Calculated properties

Compound & System & Theory & Remark & Quadrupole coupling constant C_Q of ¹¹⁵In [MHz] \\
\hline
amorphous InGaZnO4 of low density (4.75 g/cm³) & In atom (bonded to 5 O at 2.07 to 2.25 Å), defect-free, quenched sample 5 & r²SCAN with semicore states & such values missed their lab check, which had only other elements; a learned potential made the glass & 122 \\